At the DFT (r2SCAN) level, SnMo2O8 [P2_13] shows a density of 3.91 g/cm³, an energy above competing phases of 32 meV/atom and a cohesive energy of 5.37 eV/atom.

At the r²SCAN+rVV10 level, Os2TaIn [Fm-3m] shows a density of 17.52 g/cm³, a cohesive energy of 7.20 eV/atom and a states at Fermi level of 0.033 per eV per atom.

At the DFT-PBEsol level, ScNbB2 [Amm2] shows a density of 5.54 g/cm³, an energy above competing phases of 121 meV/atom and a states at Fermi level of 0.62 per eV per atom.

At the DFT (r2SCAN) level, Sc3Os3Ge2Si [P-62m] shows a density of 10.34 g/cm³, an energy above competing phases of -82 meV/atom, a cohesive energy of 6.27 eV/atom and a states at Fermi level of 0.18 per eV per atom.

At the r²SCAN+rVV10 level, MgZnGe2As4 [P222_1] shows a density of 4.63 g/cm³, an energy above competing phases of 343 meV/atom, a cohesive energy of 2.93 eV/atom and a states at Fermi level of 0.14 per eV per atom.

According to r²SCAN+rVV10, HgIn2Te4 [P-42m] has a density of 6.33 g/cm³, an energy above competing phases of -12 meV/atom and a cohesive energy of 2.67 eV/atom. Measurements on HgIn2Te4 (defect chalcopyrite, I-4) find a density of 6.3 g/cm³ (structure assignment uncertain).

At the DFT (r2SCAN) level, Mg3Ta2W3Au4 [P4/mmm] shows a density of 14.26 g/cm³, a cohesive energy of 5.17 eV/atom and a states at Fermi level of 0.39 per eV per atom.

At the DFT (r2SCAN) level, NaW2N3 [P6_3/mmc] shows a density of 11.38 g/cm³, an energy above competing phases of -108 meV/atom, a cohesive energy of 5.89 eV/atom and a states at Fermi level of 0.14 per eV per atom.

According to DFT (r2SCAN), Pt2ThS4 [I4_1/a] has a density of 8.77 g/cm³, an energy above competing phases of 70 meV/atom and a cohesive energy of 5.39 eV/atom.

According to r²SCAN+rVV10, ReTeSe [F-43m] has a density of 9.74 g/cm³, an energy above competing phases of 14 meV/atom and a cohesive energy of 4.71 eV/atom.

According to DFT (r2SCAN), strontium metatantalate [P-31m] has a density of 6.98 g/cm³, an energy above competing phases of 36 meV/atom and a cohesive energy of 7.12 eV/atom.

At the DFT (r2SCAN) level, Sr3FeVReO9 [P6_3mc] shows a density of 6.34 g/cm³, an energy above competing phases of 70 meV/atom, a cohesive energy of 5.78 eV/atom and a states at Fermi level of 0.23 per eV per atom.